## Ag diffusion along the coincidence interface of Cu(111) with C-terminated 3C-SiC(-1-1-1), coincidence-site match of 13:9 surface cells, θ = 13.9°, SiC strain -1.4%, -1.4%
r2SCAN results
remark: this method missed its lab check; an idealized interface
energy difference between substitutional Ag and the most stable state of Ag there: 0.00 eV
energy of the Ag_Cu–V_Cu pair relative to the most stable Ag state there: 0.42 eV

## Ag diffusion along the Σ17 (410)[001] symmetric tilt grain boundary in fcc Cu
PBEsol results
remark: the same calculation in r2SCAN missed its lab check
energy difference between substitutional Ag and the most stable state of Ag there: 0.00 eV
energy of the Ag_Cu–V_Cu pair relative to the most stable Ag state there: 0.48 eV
energy of interstitial or interstitialcy Ag above the most favourable Ag configuration there: 0.33 eV

## Ag diffusion along the Σ5 (210)[001] symmetric tilt grain boundary in fcc Rh
RPBE results
remark: the same calculation in r2SCAN missed its lab check
energy difference between substitutional Ag and the most stable state of Ag there: 0.00 eV
energy of the Ag_Rh–V_Rh pair relative to the most stable Ag state there: 0.77 eV
energy of interstitial or interstitialcy Ag above the most favourable Ag configuration there: 1.02 eV